DFT results

LAK on r2SCAN geometries predicts that an O atom (bonded to 3 In at 2.06 to 2.09 Å) in a-InGaZnO4 model prepared by cooling at 3 K/ps (quenched structure 2, no defects) (remark: such values missed their lab check; a learned potential made the glass) has a ¹⁷O QCC (C_Q) of 4.00 MHz.